MoO2Cl adsorbed on Si-terminated Mo3Si(110) precovered with 11.8 O per nm², 1.35 nm² cell / rev-vdW-DF2 (remark: the surface itself rearranges; the layer rearranges into a higher form than its reference, and a lower one may exist; the layer has a lower arrangement that the search missed) / shortest bond from adsorbate Mo to surface Si 2.41 Å / shortest bond from adsorbate Mo to surface Mo 2.79 Å / shortest bond from adsorbate O to surface Si 1.66 Å / shortest bond from adsorbate O to surface Mo 2.26 Å / Mo-Cl bond length within the adsorbate 2.29 Å / longest Mo-O bond length within the adsorbate 2.05 Å